{"formula": "trigonal ordered Sn₀.₂Si₀.₈C", "sg": "P3m1", "case": "uniaxial strain ∥ [11̄00]: -1%", "xc": "PET-MAD-S 1.6 (machine-learned potential)", "strain energy Es [meV/atom]": 1.245, "uniaxial normal stress (compression negative) [GPa]": -3.662}
{"formula": "tetragonal ordered SnS₀.₂Te₀.₈", "sg": "I4/mmm", "case": "+1% biaxial strain parallel to (001)", "xc": "PET-OMAD-S (machine-learned potential)", "strain energy Es [meV/atom]": 2.186, "avg. in-plane stress (+ = tension) [GPa]": 1.167}
{"formula": "PdNiSi2", "sg": "P21/m", "case": "+2% biaxial strain in the (001) plane, other dimensions held", "xc": "MACE-MPA-0 (machine-learned potential)", "strain energy Es [meV/atom]": 10.64, "avg. in-plane stress (+ = tension) [GPa]": 5.958}
{"formula": "trigonal Te", "sg": "P3121", "case": "+2.25% shear strain between [1-100] and [11-20]", "xc": "r²SCAN+D4", "strain energy Es [meV/atom]": 0.598, "σ_shear [GPa]": 0.247}